Formula; Symmetry; Case; Method; Result
W2HgSe2S2; Pm, no. 6; -; DFT-r2SCAN; net magnetization 0.0 μ_B/atom
In2ZnGeN4; Pmn2_1, no. 31; -; DFT-r2SCAN; mean atomic volume 13 Å³ per atom
BeCd2MgS4; Pmn2_1, no. 31; (230) facet; DFT-r2SCAN; surface formation energy 0.5 J/m²
YNb3Se6; P6322; -; DFT-r2SCAN; "density 6.10 g/cm^3; energy relative to competing phases -10 meV/atom; E_coh 5.20 eV/atom"
InHf3Se6; P-31m; -; r²SCAN+rVV10; "density 6.53 g/cm^3; energy relative to competing phases 58 meV/atom; E_coh 5.23 eV/atom; electronic density of states at the Fermi level N(E_F) 0.30 per eV per atom"
ordered MgTe0.8Se0.2; R3m, no. 160; (01-18) facet; r²SCAN+rVV10; surface formation energy 0.6 J/m²
Zr5Sc2GeSe14; P1, no. 1; -; DFT-r2SCAN; mean atomic volume 26 Å³ per atom
Si2OTeF4; Cmcm; -; r²SCAN+rVV10; ΔE_f -2.6 eV/atom